First-principles data

| Compound | Case | Functional | Mean zirconium–carboxyl oxygen bond length [Å] | Zr–N(ligand amine) distance (mean) [Å] | Average Zr–O(hydroxide) bond length [Å] | H-bond count with outer waters (solute as donor) | H-bond count with outer waters (solute as acceptor) |
|---|---|---|---|---|---|---|---|
| monoanion [Zr(C$_{2}$H$_{4}$NO$_{2}$)$_{2}$(OH)$_{3}$]⁻ in water solution | pentagonal bipyramidal, singlet, ligand bound by 2 amine N and 2 carboxyl O; ligand, in any protonation state: glycinate | B3LYP-D4/C-PCM with 12 explicit outer waters | 2.248 | 2.392 | 2.070 | 3 | 8 |